Calculated properties

DFT (PBE) gives the (10-10) surface of Ge3Si [P63mc] (3.5 Å film, hydrogen-capped) a valence band maximum below the vacuum level of 4.92 eV.
DFT (PBE) predicts that the (010) surface of SiCO4 [Cc] (11.7 Å film) has a valence band maximum below the vacuum level of 8.38 eV.